Calculated properties

reaction HI* + O* → OH* + I* on Si-terminated HfSi(210) (axes b < c < a); harmonic transition-state theory on RPBE//rev-vdW-DF2; log₁₀(k1/s⁻¹), forward step, per site with θ = 1 for each adsorbed reactant, T = 200 °C 9.2; log₁₀(k1/s⁻¹), forward step, per site with θ = 1 for each adsorbed reactant, T = 300 °C 9.9; log₁₀(k1/s⁻¹), forward step, per site with θ = 1 for each adsorbed reactant, T = 400 °C 10.3; log10 of the site-normalized backward rate constant in s⁻¹ at unit coverages, 300 °C 2.4
reaction Mo(acac)3* + O* → Mo(acac)2* + CH3C(O)2CHC(CH3)O* on Mo(110) precovered with 6.8 O per nm², 1.75 nm² cell, acac: acetylacetonate; harmonic transition-state theory on rev-vdW-DF2 (remark: this method missed its lab check on clean surfaces' barriers; a lower path, on which other bonds change too, may exist; may be too fast, as any rise to the separated fragments isn't counted); log₁₀(k1/s⁻¹), forward step, per site with θ = 1 for each adsorbed reactant, T = 200 °C -6.8; log₁₀(k1/s⁻¹), forward step, per site with θ = 1 for each adsorbed reactant, T = 300 °C -3.3; log₁₀(k1/s⁻¹), forward step, per site with θ = 1 for each adsorbed reactant, T = 400 °C -0.9
the reaction CH3CNH* → CH2CNH* + H* on Pt(111); harmonic transition-state theory on RPBE//rev-vdW-DF2; log10 k_fwd (s⁻¹) at 200 °C -3.4; log10 k_fwd (s⁻¹) at 300 °C -0.7; log10 k_fwd (s⁻¹) at 400 °C 1.2; log10 of the site-normalized backward rate constant in s⁻¹ at unit coverages, 300 °C 6.1
the reaction Hf(N(CH3)2)CpN* + H* → HfCpN* + HN(CH3)2* on Hf/N-terminated HfN(100); harmonic transition-state theory on optB88-vdW//rev-vdW-DF2 (remark: the same calculation in rev-vdW-DF2 missed its lab check on barriers; the saddle is only one stage's, and another may be higher; DFT didn't follow the whole path); log₁₀(k1/s⁻¹), forward step, per site with θ = 1 for each adsorbed reactant, T = 200 °C -11.4; log₁₀(k1/s⁻¹), forward step, per site with θ = 1 for each adsorbed reactant, T = 300 °C -7.0; log₁₀(k1/s⁻¹), forward step, per site with θ = 1 for each adsorbed reactant, T = 400 °C -3.8; log10 of the site-normalized backward rate constant in s⁻¹ at unit coverages, 300 °C 6.8
cleavage of SiH3CH3* into SiH2CH3* and H* on CsCl-structured RuSi(110) with Ru/Si termination and 13.4 preadsorbed O per nm², surface cell area 0.97 nm²; harmonic transition-state theory on r2SCAN+rVV10//rev-vdW-DF2 (remark: the same calculation in rev-vdW-DF2 missed its lab check on clean surfaces' barriers; the surface itself rearranges; the layer rearranges into a lower form than its reference; it may split as it lands; the layer has a lower arrangement that the search missed; counts from the reactant's rearranged layer; the top may be too high, as its layer is in a higher form than the reactant's; may include a further rebuilding of the surface; the barrier may be too low, as DFT didn't follow the whole path); log10 k_fwd (s⁻¹) at 200 °C -3.5; log10 k_fwd (s⁻¹) at 300 °C -1.0; log10 k_fwd (s⁻¹) at 400 °C 0.7
the reaction Rh(EtCp)(CO)2* + H* → Rh(CO)2* + EtCpH* on Rh(111) precovered with 10.2 H per nm², 1.57 nm² cell, EtCpH: 1-ethylcyclopentadiene; harmonic transition-state theory on RPBE//rev-vdW-DF2 (remark: the barrier may be too high, as the path starts above the reactants' lowest state; may be too fast, as any rise to the separated fragments isn't counted); log₁₀(k1/s⁻¹), forward step, per site with θ = 1 for each adsorbed reactant, T = 200 °C -9.3; log₁₀(k1/s⁻¹), forward step, per site with θ = 1 for each adsorbed reactant, T = 300 °C -5.3; log₁₀(k1/s⁻¹), forward step, per site with θ = 1 for each adsorbed reactant, T = 400 °C -2.4
step N2H4* → NH2NH* + H* on DMPD-precovered Ru(0001) (1.3 DMPD/nm²), 1.59 nm² cell, dmpd: 2,4-dimethylpentadienyl; harmonic transition-state theory on rev-vdW-DF2 (remark: this method missed its lab check on clean surfaces' barriers); log10 k_fwd (s⁻¹) at 200 °C 7.1; log10 k_fwd (s⁻¹) at 300 °C 8.2; log10 k_fwd (s⁻¹) at 400 °C 9.1; log10 of the site-normalized backward rate constant in s⁻¹ at unit coverages, 300 °C 1.2
reaction CH3C(CH)CH3* → CH3C(C)CH3* + H* on Al-terminated D023-ZrAl3(110); harmonic transition-state theory on optB88-vdW//rev-vdW-DF2 (remark: the same calculation in rev-vdW-DF2 missed its lab check on barriers); log10 k_fwd (s⁻¹) at 200 °C 4.8; log10 k_fwd (s⁻¹) at 300 °C 6.2; log10 k_fwd (s⁻¹) at 400 °C 7.2; log10 of the site-normalized backward rate constant in s⁻¹ at unit coverages, 300 °C 7.8
elementary step CF2C(O)CC(CF2)O* → CF2C(O)CC(CF)O* + F* on the Al/Cu-terminated η2-CuAl(001) surface, with cell axes ordered b < c < a; harmonic transition-state theory on r2SCAN+rVV10//rev-vdW-DF2 (remark: the same calculation in rev-vdW-DF2 missed its lab check on barriers; the saddle has no imaginary mode on a rigid slab); log10 k_fwd (s⁻¹) at 200 °C 9.0; log10 k_fwd (s⁻¹) at 300 °C 9.5; log10 k_fwd (s⁻¹) at 400 °C 9.9; log10 of the site-normalized backward rate constant in s⁻¹ at unit coverages, 300 °C -4.4
reaction cyclo[CH(Si)CHCHCHCH]* → (Cp)* + Si* on Co/Si-terminated CoSi2(110); harmonic transition-state theory on rev-vdW-DF2 (remark: this method missed its lab check on barriers); log10 k_fwd (s⁻¹) at 200 °C 6.1; log10 k_fwd (s⁻¹) at 300 °C 7.2; log10 k_fwd (s⁻¹) at 400 °C 8.1; log10 of the site-normalized backward rate constant in s⁻¹ at unit coverages, 300 °C 8.5
surface step CHNH* → CH* + NH* on aluminum/copper-terminated θ-CuAl2(101); harmonic transition-state theory on RPBE//rev-vdW-DF2; log10 k_fwd (s⁻¹) at 200 °C -3.1; log10 k_fwd (s⁻¹) at 300 °C -0.3; log10 k_fwd (s⁻¹) at 400 °C 1.7; log10 of the site-normalized backward rate constant in s⁻¹ at unit coverages, 300 °C -3.3
reaction Sc(acac)3* → Sc(CH3C(O)CHC(CH2)O)(acac)2* + H* on Al/Sc-terminated Al3Sc(111) precovered with 6.9 H per nm², 2.03 nm² cell, acac: acetylacetonate; harmonic transition-state theory on RPBE//rev-vdW-DF2 (remark: the search may have missed a lower arrangement of the layer; may be too fast, as any rise to the separated fragments isn't counted; the reactant is unbound in this method, so this means little); log10 k_fwd (s⁻¹) at 200 °C -2.9; log10 k_fwd (s⁻¹) at 300 °C -0.4; log10 k_fwd (s⁻¹) at 400 °C 1.4